Compound  Space group  Case  Functional  Remark  Result  measured
orthorhombic Al3GaSb2As2  #38  -  HSE  -  volume per atom 27.3 Å^3/atom  -
rhombohedral MgV2HfO6  #146  neutral missing vanadium atom (Va_V) (site 1 of 2), 40-atom cell, from the pure elements  optB88-vdW  doubtful: it includes the strain energy of another functional's geometry  formation energy 2.20 eV  -
SrTa2O6  C2/m  (010) surface, 7.7 Å film  r²SCAN  -  computed band gap 4.28 eV  bulk SrTa2O6 (orthorhombic, Pnma): band gap = 4.4 eV
rhombohedral Mg4ZrNb3N8  #166  neutral N self-interstitial (N_i), 32-atom cell, from the pure elements  GGA-PBEsol  -  formation energy 3.10 eV  -
hexagonal Y2NiAs2  #194  (11-20)-oriented surface, 4.0 Å film  HSE  -  computed lowest direct bandgap 1.250 eV  -
KNaTlPO4  I-4  -  HSE  -  calculated density 4.615 g cm⁻³; mean distance to the closest neighbouring atom 1.967 Å; a-axis length 5.929 Å; cell length c 7.399 Å; average distance between Na and its 4 nearest neighbours 2.264 Å; average distance between K and its 4 nearest neighbours 2.661 Å  -
cubic PtGaSi  #216  Pb-on-Si substitution (Pb_Si), 1 in 8  GGA-PBEsol  -  energy of substitution 1.28 eV  -
tetragonal Cr4NiGaS8  #119  Bi-on-S substitution (Bi_S) (next to 3 Cr and 1 Ni), 1 in 16  PET-OMat-S (machine-learned potential)  -  energy of substitution 2.78 eV  -
Ti2C  I41/amd  Au substituting for Ti, 1 in 16  r²SCAN  -  energy of substitution 2.68 eV  -
Mg2C3  P21/c  Cl substituting for C (2-fold site), 1 in 18  GGA-PBEsol  -  net magnetic moment of the simulation cell (spin only) 0.999 Bohr magnetons; highest spin magnetic moment among all atomic sites 0.143 Bohr magnetons  -
tetragonal CsAlTe2  #140  (100)-oriented surface, 13.5 Å film  LDA  doubtful: it includes the strain energy of another functional's geometry  E_surf 0.23 J/m^2  -
suredaite (PbSnS3)  -  -  HISS  -  computed lowest direct bandgap 1.761 eV  band gap = 1.05 eV (orthorhombic)